[r2SCAN on HSE06 geometries] wurtzite AlN (space group P63mc), Al on N's site, charge +1, spin 3/2, about C3v symmetry (remark: such values missed their lab check; not corrected for spin contamination; values under 150 MHz may be the supercell's): spin-spin contribution to the zero-field splitting D = -141 MHz, magnitude of the transverse zero-field splitting from dipolar spin-spin coupling alone = 0.00 MHz